Computed values

Formula, Space group, Case, Method, Remark, ¹¹B isotropic HFCC [MHz], ¹¹B anisotropic hyperfine constant b (A∥ = a + 2b) [MHz], ¹¹B quadrupolar coupling constant C_Q [MHz], Voronoi atomic spin population ρ [electrons]
h-BN, P63/mmc, "Mg on B's site next to Mg on B's site, at the measured lattice, charge -1, spin 1/2, about C1 symmetry, nucleus: B with 3 N at 1.38 to 1.46 Å, 1.38 Å from the atom with the most spin", DD-PBE0 on HSE06 geometries, this charge is never the stable one, -28.2, 5.03, 3.63, -0.005